Computed values

amorphous oxide of In and Ga in the atomic ratio 3:1, O atom (bonded to 2 In and 1 Ga; to 2 In and 2 Ga without the defect; 1.54 Å from the defect) at interstitial H (charge -1; as a hydroxyl; nearest metals Ga at 2.3 Å, In at 2.4 Å, Ga at 2.6 Å, In at 2.6 Å and In at 3.4 Å); r2SCAN (remark: not checked against measurements; a learned potential made the glass; it may ionize in a larger cell; metals trap two of the electrons, and in HSE06 such forms are almost never as stable as charge +1; without the cell's charged background, about 0.2 eV higher per unit of positive charge; with the core hole its sign may differ); initial-state O 1s binding-energy shift (relative to its element's mean in the defect-free film): -0.38 eV; initial-state O 1s binding-energy shift (relative to the same atom without the defect): -0.16 eV
Zr adatom on Ni(100); RPBE (remark: the adatom is metastable, as it's lower once it enters or rearranges the surface); energy change on exchange with a surface atom: -0.473 eV
N at the Σ5 (001) twist grain boundary in fcc Rh, one solute atom per 0.72 nm²; RPBE (remark: the same calculation in r2SCAN missed its lab check); segregation energy from an interstitial site in bulk Rh (negative if bound) (most stable site): -0.93 eV
4H-CSi, B–C complex (BSi–CSi), 4H polytype, charge 0, spin 1/2, on the quasi-cubic site of Si and the quasi-cubic site of Si, about C1 symmetry, nucleus: C with 1 C at 1.57 Å and 2 Si at 1.90 to 1.92 Å, with the most spin; PBEsol on HSE06 geometries; isotropic ¹³C hyperfine coupling a: 66.4 MHz; axial ¹³C hyperfine coupling b (A∥ = a + 2b): 51.8 MHz; net spin on the atom (in its Voronoi cell): 0.567 electrons
hydroxylated α-Al2O3(0001), with 15.3 bridging OH per nm², band of the bend of CH bonded to two C (the 6th highest in wavenumber of 9 such; one mode per cell) at the reacting site after the step O-H* + SiPh(OMe)3 → O-SiPh(OMe)2* + MeOH, 1.4 nm² cell; r2SCAN+rVV10 (remark: such values missed their lab check in r2SCAN+rVV10; the product may have lower forms); harmonic wavenumber: 934 cm-1; harmonic wavenumber with D in place of H: 770 cm-1
OZn, Ga–vacancy complex (GaZn–VO), total spin moment of 0 μB in the +3 charge state and 1 μB in the +2 charge state, with a metastable structure in the +3 charge state; r2SCAN (remark: one charge is never the lowest (negative U); the pair isn't bound at some charges; such values missed their lab check); relaxation energy (charge +3, from the geometry of charge +2): 1.04 eV; Huang Rhys factor (charge +3, from the geometry of charge +2): 61; effective phonon energy (charge +3, along the +3/+2 configuration coordinate): 14 meV; effective phonon energy (charge +2, along the +3/+2 configuration coordinate): 18 meV
amorphous HfO2 with 6.7 OH per nm², I atom (bonded to Si, and to Hf of the surface; accepting an H bond from O) of intact adsorbed SiI4, coverage 0.84 per nm²; PBEsol ΔSCF on r2SCAN+rVV10 geometries (remark: not checked against measurements; one small patch, and a learned potential made the glass; at best metastable, as a reacted form is lower); core-level I 3d5/2 binding-energy shift (relative to I bonded to Si in gaseous SiI4): -3.12 eV
beta-Ga₂O₃ [C2/m], Cl–N complex (ClO–NO), charge +1, spin 1/2, on the O site with 3 Ga at a mean 1.91 Å and the O site with 3 Ga at a mean 1.87 Å, about C1 symmetry, nucleus: Ga with 3 O at 1.83 to 1.86 Å and 1 N at 1.89 Å, 1.89 Å from the atom with the most spin; HSE06 (remark: the isotropic part lacks core polarization); isotropic ⁶⁹Ga hyperfine coupling a: -119 MHz; axial ⁶⁹Ga hyperfine coupling b (A∥ = a + 2b): 2.85 MHz
cyclo[CH₂CH₂CH₂CH₂CH](ads) → cyclo[CH₂CH₂CH₂CHCH](ads) + H(ads) over Al/Cu-terminated θ-CuAl₂(101); r2SCAN+rVV10//rev-vdW-DF2 (remark: not checked against measurements); reaction energy (each species adsorbed separately): 0.59 eV
amorphous In-Ga-Zn oxide (In:Ga:Zn = 5:1:6), In atom (neighbours O at 2.15, 2.18, 2.20, 2.23 and 2.27 Å; H at 1.96 Å; nearest metal Zn at 3.01 Å; 1.96 Å from the defect) at an O vacancy holding one H (charge +1; as H on metal; the missing O was bonded to 3 In; nearest metals In at 2.1 Å, In at 2.3 Å, In at 2.5 Å, Zn at 3.4 Å and In at 3.5 Å); r2SCAN (remark: such values missed their lab check, which had only other elements; a learned potential made the glass); quadrupole coupling C_Q of ¹¹⁵In: 140 MHz; field-gradient asymmetry η: 0.18
Bi on Ta's site in amorphous Ta75Si25, mean over sites; RPBE on r2SCAN geometries (remark: not checked against measurements; a learned potential made the glass; only 2 sites gave a value; sites were chosen for an easy hop of the host's atom); binding energy to a neighbouring Ta vacancy (positive if they attract): 0.67 eV
a regular C-C bond with added NH near the interface of SiO2 on the polar faces of 4H-SiC (model 4), 1.1 Å into the 4H-SiC from interface 1, the Si face, (0001), of 4H-SiC against SiO2; HSE06 (remark: one site in one model; a lower structure may be missing; the defect moves or rebonds away from this site; not checked against measurements); passivation reaction energy (negative if exothermic) exchanging atoms with N2 molecules and H2 molecules (Fermi level at mid-gap of 4H-SiC): 0.10 eV; passivation reaction energy (negative if exothermic) from NH3, releasing H2 (Fermi level at mid-gap of 4H-SiC): 1.21 eV
unmodified gold (111), ordered monolayer of the amine C10H6F17N (R-NH2 → RNH2*, R = 1H,1H,2H,2H-perfluorodecyl), 2.75 molecules/nm², 1 per cell; r2SCAN+rVV10 on rev-vdW-DF2 geometries (remark: not checked against measurements; without the herringbone reconstruction); reaction energy per molecule (from the uncoated surface and the gas, negative if favourable): -1.66 eV; work function of the uncoated surface: 5.28 eV
H-covered Ge(111) with one adatom bound to each topmost Ge, etch step (*Ge)GeCl3 + HF(g) + H2O(g) → *GeH + GeCl3F(g) + H2O(g) (HF breaking the last Ge-Ge back bond, with H2O as the proton's relay), periodic slab with a lateral area of 1.25 nm²; r2SCAN+rVV10 (remark: not checked against measurements); co-adsorption energy of both molecules before reaction (negative if bound): -0.91 eV; reaction energy (from the separated reactants to the separated products): 0.48 eV; reaction energy (from the separated reactants to the adsorbed products, before desorption): -0.02 eV; desorption energy of both gaseous products: 0.50 eV
amorphous SiO2 with 1.4 free OH per nm², etch step (*O)SiF3 + HF(g) + H2O(g) → *OH + H2O(g) + SiF4(g) (HF breaking the last Si-O back bond, with H2O as the proton's relay; once the site has reacted with 2 HF), at the Si that starts bonded to F at 1.56, F at 1.57, F at 1.58 and O at 1.59 Å, whose 1.59 Å bond breaks, 1.45 nm² cell; r2SCAN+rVV10 (remark: this method missed its lab check on barriers; a higher saddle may lie on the way; one patch of a glass that a learned potential made; one site of one small amorphous model; the barrier may be largely the molecule's release from another site; the saddle covers only a later part of the step; the surface is metastable, as it has a lower form); activation barrier (from the adsorbed state): 1.36 eV; overall barrier (largest rise from any state to a later one, desorption included): 2.11 eV
a-Si₃N₄ with F and NH after structural rearrangement, recoil ejection of Si from the surface, PKA: Si with 4 Si–N bonds to the surface, depth from topmost atom: 1.73 Å, direction: outward normal, cell: 1.16 nm², temperature: 0 K; HSE06 on r2SCAN geometries (remark: not checked against measurements; a learned potential made the glass); frozen-atom removal energy (to take neutral Si far away with every atom frozen): 15.31 eV
LuSi [Cmcm], N–vacancy complex (Nᵢ–V_Lu), in a hole beside the vacant site; PBEsol (remark: not checked against measurements; probably only metastable against splitting into two defects); formation energy relative to that of N's most stable site (extreme Lu-rich limit, where a native defect costs no energy): 5.53 eV; formation energy relative to that of N's most stable site (extreme Si-rich limit, where a native defect costs no energy): 1.22 eV; formation energy relative to that of N's most stable site (chemical potentials midway between their two extremes): 2.99 eV
amorphous phase of Si₄O₅N₂, reaction Si-O + H2 → Si-H + H-O of one molecule with one Si-O bond, for one 1.69 Å bond between the attacked Si (bound to 3 N, 1 O) and the leaving O (bound to 2 Si, bond angle 94°), selected for a low-energy transition state; transition-state theory on r2SCAN+rVV10 (remark: not checked against measurements; a learned potential made the glass; other bonds change too; no tunnelling or back reaction); log10 of the prefactor in s⁻¹ (including the zero-point term, 900 °C): 10.9
Si-H oxidation in Si(OSiH₃)(SiH₃)₂-H by H₂O₂ with HF in water (Si native oxide cluster model), stepwise oxidation by 1 molar preassociated etchant with 3 added explicit waters; PBE0-D3(BJ)/SMD//B3LYP-D4 (remark: this method missed its lab check); Gibbs energy of the reactant complex relative to the separated reactants (25 °C): 28.5 kJ/mol; Gibbs energy of the first transition state relative to the separated reactants (Si-O forms and 3 H transfers, 25 °C): 72.8 kJ/mol; Gibbs energy of the intermediate relative to the separated reactants (adduct, 25 °C): 74.9 kJ/mol; Gibbs energy of the second transition state relative to the separated reactants (H-O forms, Si-H breaks, O-O breaks and H transfer, 25 °C): 89.5 kJ/mol; Gibbs energy of the product complex relative to the separated reactants (25 °C): -417.7 kJ/mol
amorphous oxide of In and Zn in the atomic ratio 1:2, O atom (neighbours Zn at 1.94 Å (which has 4 O), Zn at 1.97 Å (4 O), Zn at 2.00 Å (4 O), In at 2.19 Å (4 O); 3.15 Å from the defect) at an O vacancy (charge 0; the missing O was bonded to 1 In and 3 Zn; nearest metals Zn at 1.6 Å, In at 1.6 Å, Zn at 2.2 Å, Zn at 2.8 Å and In at 3.3 Å); HSE06 on r2SCAN geometries (remark: such values missed their lab check; a learned potential made the glass; it may ionize in a larger cell); quadrupole coupling C_Q of ¹⁷O: -2.84 MHz; field-gradient asymmetry η: 0.56
hydroxylated MgO(111) surface with 13.1 bridging OH groups per nm², C atom (in C5H7O2, which has no bond to the surface; bonded to H and 2 C) of reacted acetylacetone (enol) (split into C5H7O2 (with no bond to the surface) and H (on O)), adsorbate coverage of 1.09 per nm²; r2SCAN ΔSCF on r2SCAN+rVV10 geometries (remark: not checked against measurements; other products may be lower); core-level C 1s binding-energy shift (relative to C bonded to H and 2 C in gaseous Hacac): -2.70 eV; initial-state part of the C 1s shift (relative to C bonded to H and 2 C in gaseous Hacac): -1.73 eV; final-state (screening) part of the C 1s shift (relative to C bonded to H and 2 C in gaseous Hacac): -0.97 eV
oxygen vacancy near the a-ZrO₂/a-Al₂O₃ interface, 5.4 Å into the amorphous ZrO2 from interface 1, total charge 0, reaction: the O vacancy + H2 → 2 H on its cations; r2SCAN (remark: one path at one site in one model; the start was held apart, and is no minimum; the H2 is bound to the site; not checked against measurements); energy of the initial state relative to the neutral site alone and H2 in the gas: 0.07 eV
Ga-Sn-Zn-O in the amorphous phase, cation composition Ga:Sn:Zn = 1:2:4; r2SCAN (remark: a learned potential made the glass; not checked against measurements); share of Zn atoms with coordination number 3: 1 %; share of Zn atoms with coordination number 4: 71 %; share of Zn atoms with coordination number 5: 27 %; share of Zn atoms with coordination number 6: 1 %
reaction cyclo[CH(SiH₂)CHCHCHCH]* → (Cp)* + SiH₂* on Si-terminated Mo₅Si₃(110); rev-vdW-DF2 (remark: not checked against measurements); reaction energy (each species adsorbed separately): 0.52 eV
amorphous oxide of Ga and Zn in the atomic ratio 2:1, O atom (bonded to 2 Ga and 2 Zn; to 1 Ga and 2 Zn without the defect; 3.30 Å from the defect) at an O vacancy (charge 0; the missing O was bonded to 3 Ga; nearest metals Ga at 1.3 Å, Ga at 1.8 Å, Ga at 2.9 Å, Zn at 3.4 Å and Ga at 3.5 Å); r2SCAN (remark: not checked against measurements; a learned potential made the glass; includes a lasting rearrangement of the glass; with the core hole its sign may differ); initial-state O 1s binding-energy shift (relative to its element's mean in the defect-free film): -0.23 eV; initial-state O 1s binding-energy shift (relative to the same atom without the defect): 0.04 eV
C2H2 adsorbed on Si/Ti-terminated C54-TiSi2(131) (axes a < b < c); r2SCAN+rVV10//rev-vdW-DF2 (remark: the same calculation in rev-vdW-DF2 missed its lab check on binding energies); harmonic free energy of adsorption at 10 Pa (200 °C): -1.81 eV; harmonic free energy of adsorption at 10 Pa (300 °C): -1.55 eV; harmonic free energy of adsorption at 10 Pa (400 °C): -1.29 eV
amorphous oxide of Ga and Zn in the atomic ratio 5:1, O atom (neighbours Ga at 1.84 Å (which has 4 O), Ga at 1.90 Å (5 O), Ga at 2.05 Å (5 O)), melt-quench model no. 8, without defects, 1 eV smearing, energy calibration from the experimental ZnO peak position; LAK with a full core hole on r2SCAN geometries (remark: such values missed their lab check; a learned potential made the glass); onset of the O K-edge absorption (where the cross-section reaches 0.25 Mb): 532.46 eV; centroid of the O K-edge absorption (over 528 to 548 eV): 538.78 eV; peak energy of the O K-edge absorption (1st of 3 peaks): 534.9 eV; peak energy of the O K-edge absorption (2nd of 3 peaks): 540.3 eV; peak energy of the O K-edge absorption (3rd of 3 peaks): 546.0 eV
GaP, interstitial Pt (Ptᵢ); r2SCAN; Bader charge of the Pt atom (defect charge +2): -0.47 e; Bader charge of the Pt atom (defect charge +1): -0.51 e; Bader charge of the Pt atom (defect charge 0): -0.58 e
gaseous RuHF3, name: trifluorohydridoruthenium; binary-encounter-Bethe (BEB) theory on G0W0 levels//ωB97X-D3(BJ) (remark: not checked against measurements; a ground state's spin is unsure); total electron-impact ionization cross section at 100 eV: 9.03 Å²; total electron-impact ionization cross section at 200 eV: 8.11 Å²; total electron-impact ionization cross section at 500 eV: 5.28 Å²; total electron-impact ionization cross section at 1000 eV: 3.34 Å²
B₂Nb [P6/mmm], Be diffusing by the vacancy mechanism, Nb-site substitutional–vacancy pair, vacancy also on the Nb site; RPBE on r2SCAN geometries (remark: not checked against measurements; activation energies built on it missed their lab check); migration barrier (within the (001) plane): 5.06 eV; upper bound on the migration barrier (in all three dimensions): 6.97 eV; top of the highest hop in which the guest moves (above the lowest guest-vacancy pair): 5.06 eV
GaAs(110) clean surface, reaction Mg(C5H5)2(g) → MgC5H5* + C5H5* (dissociative adsorption; MgC5H5 goes to the Ga atom and C5H5 to the As atom) at two top atoms that face each other across a trough (bare Ga and bare As), 1.35 nm² slab cell; transition-state theory on rev-vdW-DF2//r2SCAN+rVV10 (remark: r2SCAN+rVV10 missed its lab check on barriers; a lower path may exist); log10 of the rate constant of crossing the barrier in s⁻¹ (from an intermediate, 400 °C): -2.0; log10 of the rate constant of crossing the barrier in s⁻¹ (from an intermediate, 550 °C): 0.8; log10 of the rate constant of crossing the barrier in s⁻¹ (from an intermediate, 700 °C): 2.8
ordered In₀.₅Al₀.₅P [P4̄m2], K substitutional on Al (KAl); HSE06; distance from the K atom to its nearest neighbour, P (charge -2): 2.89 Å; displacement of the K atom from the lattice site (charge -2): 0.72 Å